Computed values

sarcopside-type nickel(II) phosphate (100) surface; r2SCAN+U; ionization energy: 8.12 eV
V3WC3 in I-43m, cubic; r2SCAN; volume: 10.2 Å³/atom